* (010) C$_4$MoTi$_3$ surface in C2/m, no. 12, 7.6 Å thick film: HSE06 hybrid DFT near-Fermi-level density of states (DOS, window half-width ≈ 0.2 eV) 0.248 states/eV per atom
* CaPt$_5$Y$_4$, (101) surface slab, ~10 Å slab cut parallel to the {510} planes of the cubic parent structure: HSE06 hybrid DFT near-Fermi-level density of states (DOS, window half-width ≈ 0.2 eV) 0.435 states/eV per atom
* BaIrP$_2$Rh in I-4m2, no. 119: OFR2 near-Fermi-level density of states (DOS, window half-width ≈ 0.2 eV) 0.542 states/eV per atom
* MnIr4 in I4/m: BLYP (remark: not the ground state) near-Fermi-level density of states (DOS, window half-width ≈ 0.2 eV) 0.975 states/eV per atom, degree of spin polarisation around E$_F$ 25.40 %, largest local spin magnetic moment μ$_{spin}$ 2.800 μB
* (001) HfPo surface in Fm-3m, no. 225, 5.9 Å thick film: r2SCAN meta-GGA (remark: doubtful) near-Fermi-level density of states (DOS, window half-width ≈ 0.2 eV) 1.028 states/eV per atom
* Cu$_2$HfPd$_5$ in I4/mmm, no. 139: r2SCAN meta-GGA near-Fermi-level density of states (DOS, window half-width ≈ 0.2 eV) 0.214 states/eV per atom
* Rh5Al in Cmmm, (100) surface, 11.3 Å film: r²SCAN+SOC near-Fermi-level density of states (DOS, window half-width ≈ 0.2 eV) 1.248 states/eV per atom
* (100) Ag$_2$InSr$_2$ surface in C2/c, no. 15, 15.4 Å thick film: r²SCAN+D4 near-Fermi-level density of states (DOS, window half-width ≈ 0.2 eV) 0.574 states/eV per atom
* Ti6Ga2As in P-62m: rMS-RPBEl near-Fermi-level density of states (DOS, window half-width ≈ 0.2 eV) 0.767 states/eV per atom
* MgAgSn in I4/mmm, (110) surface, 4.5 Å film: DFT-LDA near-Fermi-level density of states (DOS, window half-width ≈ 0.2 eV) 0.336 states/eV per atom
* (001) CdO surface in Fm-3m, no. 225, 11.8 Å thick film: DFT (PBEsol) near-Fermi-level density of states (DOS, window half-width ≈ 0.2 eV) 0.191 states/eV per atom
* Pd2AgSb in Fm-3m, (110) surface, 9.1 Å film: r2SCAN meta-GGA (remark: doubtful) near-Fermi-level density of states (DOS, window half-width ≈ 0.2 eV) 0.452 states/eV per atom
* (0001) Au$_2$Sb surface in P6$_3$/mmc, no. 194, 4.3 Å thick film: DFT-LDA (remark: doubtful) near-Fermi-level density of states (DOS, window half-width ≈ 0.2 eV) 0.638 states/eV per atom
* (11-20) Cd$_5$S$_4$Se surface in R-3m, no. 166, 5.8 Å thick film: vdW-DF near-Fermi-level density of states (DOS, window half-width ≈ 0.2 eV) 0.334 states/eV per atom
* (100) Mo$_4$NbW$_2$ surface in Fmmm, no. 69, 4.7 Å thick film: r2SCAN meta-GGA near-Fermi-level density of states (DOS, window half-width ≈ 0.2 eV) 0.895 states/eV per atom
* (110) In$_2$ZnZr$_3$ surface in P4/mmm, no. 123, 4.4 Å thick film: DFT (PBEsol) near-Fermi-level density of states (DOS, window half-width ≈ 0.2 eV) 1.841 states/eV per atom
* (110) Nb$_3$Ti$_4$ surface in I4/mmm, no. 139, 9.2 Å thick film: HISS near-Fermi-level density of states (DOS, window half-width ≈ 0.2 eV) 1.143 states/eV per atom
* Ag3CuAl2 in P4mm, (110) surface, 8.6 Å film: r2SCAN meta-GGA near-Fermi-level density of states (DOS, window half-width ≈ 0.2 eV) 0.294 states/eV per atom
* (110) Hf$_4$RuZn$_3$ surface in P4/mmm, no. 123, 11.5 Å thick film: HSE06 hybrid DFT near-Fermi-level density of states (DOS, window half-width ≈ 0.2 eV) 0.553 states/eV per atom
* NbSeSi in P4/nmm, no. 129, nanosheet, number of layers: 3: HISS+SOC near-Fermi-level density of states (DOS, window half-width ≈ 0.2 eV) 0.287 states/eV per atom
* Mg2YAu2 in I4/mmm, (100) surface, 8.1 Å film: r2SCAN meta-GGA (remark: doubtful) near-Fermi-level density of states (DOS, window half-width ≈ 0.2 eV) 0.492 states/eV per atom
* Al$_2$CoY, (001) surface slab, ~14 Å thick: HISS near-Fermi-level density of states (DOS, window half-width ≈ 0.2 eV) 0.396 states/eV per atom
* Sr4ZnIn, (110) film, about 8 Å thick: HSE12+SOC near-Fermi-level density of states (DOS, window half-width ≈ 0.2 eV) 0.674 states/eV per atom
* (010) AuZn$_5$ surface in P2$_1$/m, no. 11, 16.0 Å thick film: DFT (PBEsol) near-Fermi-level density of states (DOS, window half-width ≈ 0.2 eV) 0.284 states/eV per atom
* TiPtAu in I4mm, (110) surface, 4.7 Å film: DFT (PBEsol) near-Fermi-level density of states (DOS, window half-width ≈ 0.2 eV) 0.828 states/eV per atom
* MnFeAl4 in P4/mmm: HSE06 hybrid DFT (remark: doubtful: the run may have ended in a false, metastable or unconverged electronic or spin state) near-Fermi-level density of states (DOS, window half-width ≈ 0.2 eV) 0.060 states/eV per atom, degree of spin polarisation around E$_F$ -99.63 %, largest local spin magnetic moment μ$_{spin}$ 1.515 μB
* TiMnRuAl in F-43m: DFT (PBEsol) near-Fermi-level density of states (DOS, window half-width ≈ 0.2 eV) 1.009 states/eV per atom, mean carrier speed at the Fermi energy 1.735 10⁵ m/s, degree of spin polarisation around E$_F$ -91.05 %, shear modulus (VRH average) 88.86 GPa, aggregate Young's modulus Y (VRH) 231.2 GPa, single-crystal elastic constant C11 276.2 GPa
* Zr3TaSe7Te in Cm, sheet, 2 layers: r²SCAN+D3(BJ) near-Fermi-level density of states (DOS, window half-width ≈ 0.2 eV) 0.323 states/eV per atom
* Ir$_5$Mn, (010) surface slab, approximately 11 Å thick, with Pt on the outermost Ir sites: DFT (PBEsol) near-Fermi-level density of states (DOS, window half-width ≈ 0.2 eV) 0.937 states/eV per atom, degree of spin polarisation around E$_F$ 34.74 %, largest local spin magnetic moment μ$_{spin}$ 2.933 μB
* (010) Bi$_7$La$_3$ surface in Cmmm, no. 65, 13.1 Å thick film: r²SCAN+SOC near-Fermi-level density of states (DOS, window half-width ≈ 0.2 eV) 0.621 states/eV per atom
* La2Pd6Al in P-3m1, (10-10) surface, 19.8 Å film: rMS-RPBEl near-Fermi-level density of states (DOS, window half-width ≈ 0.2 eV) 0.352 states/eV per atom
* (100) CaGaGeRh$_2$ surface in I4mm, no. 107, 10.4 Å thick film: r2SCAN meta-GGA near-Fermi-level density of states (DOS, window half-width ≈ 0.2 eV) 0.546 states/eV per atom